{"formula": "SrFeF5", "sg": "Immm", "xc": "r2SCAN+U", "largest magnetic moment from the spin density integrated over an atomic sphere [Bohr magnetons]": 4.05}
{"formula": "Ba₂AuZn₆Ga", "sg": "C2/m", "xc": "DFT-r2SCAN", "optical dielectric constant (real part, 633 nm)": -6.5, "dielectric loss factor ε″ at 633 nm wavelength": 22}